| Formula | Case | Theory | Remark | Shortest nonbonded distance from adsorbate H to surface H [Å] |
|---|---|---|---|---|
| SiH3(NiPr2) adsorbed on GaN(0001) with NH2 on 3/4 of the top Ga atoms and NH3 on the remaining 1/4 | 0.95 intact molecules per nm² | r²SCAN+rVV10 | the slab has an unscreened polarization field | 2.29 |